First-principles data

compound, symmetry, method, theoretical density [g/cm3], ΔE vs. competing phases [meV/atom], atomisation energy per atom [eV atom⁻¹], density of states at the Fermi level [per eV per atom]
Sc3CuZn2N, P4/nmm, r²SCAN, 5.28, 123, 4.15, 0.48
Zr5Ru4Si, P4/mmm, r²SCAN, 8.47, 171, 6.44, 0.65